Computed values

When ZrNbMo2N4 (P2/m, no. 10) is calculated with DFT-PBEsol, the electronic DOS in a window of about ±0.2 eV centered on the Fermi energy is 0.320 states/eV per atom, the polycrystalline shear modulus in the Voigt-Reuss-Hill approximation is 217.2 GPa and the Young's modulus E in the Hill approximation is 534.3 GPa.